Within DFT-r2SCAN, Al-for-Si substitution at the CSL interface of tetragonal WSi<sub>2</sub>(110) and TiN(111) (N-terminated) (one solute atom per 0.71 nm², matched at 4:9 surface cells, rotated by 0.2°, TiN strained by 1.2% and 0.4%) (remark: this method missed its lab check; an idealized interface, with no sites tried inside the TiN; may not be fully relaxed; the fracture surfaces are metastable) is found to have a Rice-Wang ΔW<sub>sep</sub> per solute, solute retained on the cleaved TiN surface (< 0 embrittling) of 0.03 eV and a W<sub>sep</sub>(segregated) − W<sub>sep</sub>(clean) per unit area, solute on the TiN fracture surface of 0.01 J/m².
Within r²SCAN molecular dynamics, one impact of a neutral 15 eV Ar atom on O/Mo(110) (2×1), θ = 0.5 ML, threefold-hollow adsorption (incident along the normal, aimed at a point 0.1 Å from the middle of the widest gap between the top atoms, on a line that passes 1.57 Å from Mo 0.1 Å below the top and 1.60 Å from Mo 0.1 Å below the top, slab at 0 K, depths below the host's highest atom, negative above it) (remark: one trajectory, not a mean) is found to have an E<sub>kin</sub>,slab(t = 1.3 fs) of 0.00 eV, an E<sub>kin</sub>,slab(t = 8.9 fs) of 0.00 eV, an E<sub>kin</sub>,slab(t = 16.6 fs) of 0.00 eV, an E<sub>kin</sub>,slab(t = 24.5 fs) of 0.02 eV, an E<sub>kin</sub>,slab(t = 33.1 fs) of 0.23 eV and an E<sub>kin</sub>,slab(t = 40 fs) of 1.31 eV.